Calculated properties

When Ir on Al's site in α-Al2O3 (space group R-3c) (charge -2, spin 1, about C3 symmetry, nucleus: O with 3 Al at 1.78 to 1.91 Å and 1 Ir at 2.32 Å, 2.32 Å from the atom with the most spin, mean of 3 alike) is calculated with PBEsol on HSE06 geometries (remark: this charge is never the stable one), the isotropic ¹⁷O hyperfine constant A_iso is -42.1 MHz, the anisotropic ¹⁷O hyperfine coupling constant b (A∥ = a + 2b) is -6.66 MHz, the quadrupolar coupling constant χ of oxygen-17 is 1.95 MHz and the N↑ − N↓ in the atom's Voronoi cell is 0.091 electrons.

We ran r2SCAN on HSE06 geometries on Sc on the Hf site (Sc_Hf) in o-hafnium oxide (space group No. 29) (charge 0, spin 1/2, about C1 symmetry, nucleus: O with 3 Hf at 2.04 to 2.16 Å, 2.74 Å from the atom with the most spin) (remark: a lower, rearranged state exists; the electron may be partly the host's own; in a test radical the isotropic part was over 25% off the all-electron value) and found that its isotropic ¹⁷O hyperfine constant A_iso is -5.94 MHz and its anisotropic ¹⁷O hyperfine coupling constant b (A∥ = a + 2b) is -5.27 MHz.